compound & symmetry & theory & bulk modulus [GPa] \\
\hline
YLuZr & P3m1 & DFT-PBEsol & 56 \\
Hg7S2Se3Te2 & R3m & Stillinger-Weber (force field) & 51 \\